DFT results

compound	space group	functional	result	observed
Hg3Te2I2	Imma, orthorhombic	HSE06	calculated band gap 2.08 eV	Hg3Te2I2 (C2/c): band gap 1.93 eV (direct)
Rb2Pd3Se4	Fmmm, orthorhombic	r²SCAN+rVV10	volume 26.4 Å³/atom	-
Si3I4Cl4	C2, monoclinic	rev-vdW-DF2	net magnetic moment 0.00 μB/atom	-
HgPtCl6	R-3, rhombohedral	r²SCAN+rVV10	volume 22.9 Å³/atom	-